A Zn atom (bonded to 4 O at 1.87 to 2.02 Å) in reduced-density amorphous InGaZnO4 (ρ = 5.24 g cm⁻³) (defect-free, melt-quenched sample 3) was studied in LAK on r2SCAN geometries (remark: such values missed their lab check; a learned potential made the glass), where its electric quadrupole interaction constant C_Q(⁶⁷Zn) equals 30.4 MHz.
Within HSE06 on r2SCAN geometries, a Zn atom (bonded to 4 O; 3.28 Å from the defect) at an O vacancy (charge 0; the missing O was bonded to 2 In and 2 Zn; nearest metals Zn at 1.7 Å, In at 2.2 Å, In at 2.6 Å, Zn at 3.0 Å and Ga at 3.1 Å) in In-Ga-Zn oxide (amorphous, 1:1:2 metal atomic ratio) (remark: such values missed their lab check; a learned potential made the glass) is found to have an electric quadrupole interaction constant C_Q(⁶⁷Zn) of -14.6 MHz.
A Zn atom (bonded to 5 O; to 4 O without the defect; 3.07 Å from the defect) at an O vacancy (charge +2; the missing O was bonded to 2 In and 2 Zn; nearest metals Zn at 2.3 Å, In at 2.5 Å, In at 2.7 Å, Zn at 3.1 Å and Zn at 3.2 Å) in amorphous In-Zn oxide (In:Zn = 1:1) was studied in HSE06 on r2SCAN geometries (remark: such values missed their lab check; a learned potential made the glass), where its electric quadrupole interaction constant C_Q(⁶⁷Zn) equals 13.4 MHz.